Computed values

When the C–Sn complex (C_O–Sn_In) in bixbyite indium oxide (charge 0, spin 1/2, on the In site with 6 O at a mean 2.18 Å, about C1 symmetry, nucleus: In with 5 O at 2.12 to 2.29 Å and 1 C at 2.40 Å, 2.4 Å from the atom with the most spin) is calculated with r²SCAN on HSE06 geometries (remark: the isotropic part lacks core polarization), the ¹¹⁵In isotropic hyperfine constant is 366 MHz and the ¹¹⁵In dipolar hyperfine coupling T (A∥ = A_iso + 2T) is 40.8 MHz.